Calculated properties

With PBE+D3(BJ), we obtain for the (11-20) surface of Cd2ZnS3 in P3m1 (6.1 Å film) (remark: doubtful: it includes the strain energy of another functional's geometry) a surface energy of 0.57 J/m2.
With RPBE, we obtain for the HT-LiCoO2(11-20) surface (7.0 Å thick film) a surface energy of 1.96 J/m2.
Calculations on a (11-20) slab of hexagonal ZrWC2 (zirconium tungsten carbide) in P-6m2, No. 187 (9.1 Å thick film) with AM05 (remark: doubtful: it includes the strain energy of another functional's geometry) yield a surface energy of 2.78 J/m2.
With PBE, we obtain for the (10-10) surface of HfTi2N3 in P-3m1 (5.4 Å film) a surface energy of 2.57 J/m2.
Calculations on the (10-10) surface of C14 Mg2Y in P63/mmc (10.4 Å film) with PBEsol yield a surface energy of 0.96 J/m2.
With optB88-vdW, we obtain for the (11-20) surface of BaCaF4 in R-3m (6.2 Å film) (remark: doubtful: it includes the strain energy of another functional's geometry) a surface energy of 0.61 J/m2.
Calculations on the hexagonal CaFCl(11-20) surface in P63/mmc, No. 194 (7.8 Å thick film) with r²SCAN (remark: doubtful: it includes the strain energy of another functional's geometry) yield a surface energy of 0.59 J/m2.
With rSCAN, we obtain for the rhombohedral CuInSTe(11-20) surface in R3m, No. 160 (8.4 Å thick film) (remark: doubtful: it includes the strain energy of another functional's geometry) a surface energy of 0.27 J/m2.
Calculations on the (11-20) surface of Al2CO in P-6m2 (6.9 Å film) with PBEsol (remark: doubtful: it includes the strain energy of another functional's geometry) yield a surface energy of 1.34 J/m2.
Measurements on TiC (Fm-3m) find a mean surface energy of 1.19 J/m² (face). Calculations on the B1 TiC(001) surface (13.0 Å thick film) with LDA (VWN) (remark: doubtful: it includes the strain energy of another functional's geometry) yield a surface energy of 2.11 J/m2.
With PBE, we obtain for the monoclinic RbBSe3(010) surface in P21/c, No. 14 (12.3 Å thick film) (remark: doubtful: it includes the strain energy of another functional's geometry) a surface energy of 0.08 J/m2.
Calculations on a (110) slab of tetragonal RbNaF2 (rubidium sodium fluoride) in P4/mmm, No. 123 (7.9 Å thick film) with PBEsol yield a surface energy of 0.06 J/m2.
Calculations on the LiNbO3-type MgSiO3(11-20) surface (7.3 Å thick film) with PBE yield a surface energy of 0.97 J/m2.
Calculations on the rhombohedral Ga2SbBi(11-20) surface in R3m, No. 160 (9.0 Å thick film) with PBE yield a surface energy of 0.36 J/m2.
Calculations on the tetragonal LaTeF(100) surface in P4/nmm, No. 129 (6.4 Å thick film) with SevenNet-0+D3(BJ) (machine-learned potential) yield a surface energy of 0.80 J/m2.
Calculations on the (100) surface of orthorhombic NiGe in Pnma (8.1 Å film) with revPBE (remark: doubtful: it includes the strain energy of another functional's geometry) yield a surface energy of 1.51 J/m2.
When Au (Fm-3m) is measured, the mean surface energy is 1.41 J/m² (near melting point). Calculations on the (111) surface of Au in Fm-3m (18.8 Å film) with PBE+D3 (remark: doubtful: it includes the strain energy of another functional's geometry) yield a surface energy of 1.53 J/m2.
With PBEsol, we obtain for the (10-10) surface of HgSe in P3221 (8.7 Å film) (remark: doubtful: it includes the strain energy of another functional's geometry) a surface energy of 0.46 J/m2.
With PET-OMat-S (machine-learned potential), we obtain for the zinc blende AlP(110) surface in F-43m, No. 216 (17.4 Å thick film) a surface energy of 0.89 J/m2.
Calculations on the 1T'-TaTe2(010) surface in C2/m, No. 12 (3.6 Å thick film) with PET-OMat-S (machine-learned potential) yield a surface energy of 0.37 J/m2.
Experimentally, GaP (zinc-blende, F-43m) has a surface energy of 1.9 J/m² ((110) face). Calculations on a (0001) slab of rhombohedral GaP (gallium phosphide) in R-3m, No. 166 (19.3 Å thick film) with LDA (remark: doubtful: it includes the strain energy of another functional's geometry) yield a surface energy of 1.66 J/m2.
With PBEsol, we obtain for the trigonal Co-Cu-Sn compound CoCuSn2(10-10) surface in P-3m1, No. 164 (6.9 Å thick film) a surface energy of 1.22 J/m2.
With PBEsol+D3, we obtain for a (100) slab of orthorhombic InGaAlAs3 (indium gallium aluminum arsenide) in Imm2, No. 44 (4.1 Å thick film) (remark: doubtful: it includes the strain energy of another functional's geometry) a surface energy of 0.71 J/m2.
Calculations on the (100) surface of Ga3P2As in I-4m2 (3.9 Å film) with LDA (remark: doubtful: it includes the strain energy of another functional's geometry) yield a surface energy of 0.74 J/m2.
With revPBE, we obtain for the cubic Mg-La-Au-Al compound MgLaAuAl(110) surface in F-43m, No. 216 (12.7 Å thick film) (remark: doubtful: it includes the strain energy of another functional's geometry) a surface energy of 0.69 J/m2.
With PET-OMat-S (machine-learned potential), we obtain for the orthorhombic Zn5SeTe4(100) surface in Imm2, No. 44 (8.5 Å thick film) a surface energy of 0.23 J/m2.
Calculations on the (001) surface of C49 HfSi2 in Cmcm (5.5 Å film) with PET-OMat-S (machine-learned potential) yield a surface energy of 1.61 J/m2.
With vdW-DF-C09, we obtain for the trigonal MgGeN2(11-20) surface in P3m1, No. 156 (6.4 Å thick film) (remark: doubtful: it includes the strain energy of another functional's geometry) a surface energy of 1.46 J/m2.
With r²SCAN, we obtain for the trigonal GaAlNAs(11-20) surface in P3m1, No. 156 (3.6 Å thick film) (remark: doubtful: it includes the strain energy of another functional's geometry) a surface energy of 0.21 J/m2.
Calculations on a (11-20) slab of trigonal HfZrNbN3 (hafnium zirconium niobium nitride) in P3m1, No. 156 (9.6 Å thick film) with MACE-MPA-0 (machine-learned potential) yield a surface energy of 2.15 J/m2.
Calculations on the (110) surface of L10 NiFe in P4/mmm (10.5 Å film) with PET-OMat-S (machine-learned potential) yield a surface energy of 2.48 J/m2.
With LDA, we obtain for the (11-20) surface of Li5Cl3Br2 in R-3m (3.6 Å film) a surface energy of 0.33 J/m2.